| Compound | System | Theory | Remark | Result |
|---|---|---|---|---|
| clean Cu(111) surface | reaction [C4H10N]* + HfCp(NMe2)3 → NMe2* + [C4H10N]Hf(C5H5)(NMe2)2 (HfCp(NMe2)3 = (cyclopentadienyl)tris(dimethylamido)hafnium) at a full inhibitor layer of butylamine (bound by BuNH2 → C4H10N* + ½ H2; 6.1 per nm²), less one molecule per cell,, in-plane cell area 1.48 nm² | rev-vdW-DF2//r2SCAN+rVV10 | not checked against measurements; a higher saddle may lie on the way; an inhibitor lifts off the surface, over an unknown barrier; from a constrained structure, not a true saddle; includes a rearrangement of the surface; the top may be a constrained point on the way into the layer | transition-state energy (relative to the separated reactants) 2.31 eV; activation barrier (from the adsorbed state) 2.80 eV |
| clean Ru(0001) surface | reaction Ru(tmm)(CO)3 → Ru(tmm)(CO)2* + CO* (Ru(tmm)(CO)3 = tricarbonyl(trimethylenemethane)ruthenium) at a full inhibitor layer of acetylacetone (enol) (bound by Hacac → C5H7O2* + ½ H2; 2.5 per nm²), in-plane cell area 1.57 nm² | rev-vdW-DF2//r2SCAN+rVV10 | not checked against measurements; the inhibitors move aside, over an unknown barrier; the top may be a constrained point on the way into the layer | transition-state energy (relative to the separated reactants) 0.59 eV; shift of the transition-state energy by the inhibitor (inhibited less uninhibited surface, each at its best site) 3.93 eV |
| non-crystalline HfO₂ with 6.7 surface OH groups per square nanometer | reaction O-[C3H9Si]* + HfCl4 → O-HfCl3* + [C3H9Si]Cl at a full inhibitor layer of (dimethylamino)trimethylsilane (bound by SiMe3(NMe2) + H* → SiC3H9* + C2H7N; 2.5 per nm²), less one molecule per cell,, in-plane cell area 1.19 nm² | r2SCAN+rVV10 | not checked against measurements; one patch of a glass that a learned potential made | transition-state energy (relative to the separated reactants) -0.13 eV; activation barrier (from the adsorbed state) 2.28 eV; reaction energy (from the separated reactants to the adsorbed products) -1.19 eV; reaction energy (from the separated reactants to the separated products) -0.52 eV |
| non-crystalline SiO₂ with 4.1 surface OH groups per square nanometer | reaction [C5H8O2]H* + RuO4 → [C5H8O2]ORuO2(OH)* at a full inhibitor layer of pivalic acid (bound by tBuCOOH + OH* → C5H9O2* + H2O; 2.8 per nm²), less one molecule per cell,, in-plane cell area 1.45 nm² | rev-vdW-DF2//r2SCAN+rVV10 | not checked against measurements; one patch of a glass that a learned potential made; the slab has a lower form | transition-state energy (relative to the separated reactants) 0.91 eV; activation barrier (from the adsorbed state) 1.37 eV; reaction energy (from the separated reactants to the adsorbed products) -1.06 eV |